DFT results

r2SCAN+D3(BJ) run on Hf4Se5S3 (Pm) finished: calculated electronic band gap = 0.7 eV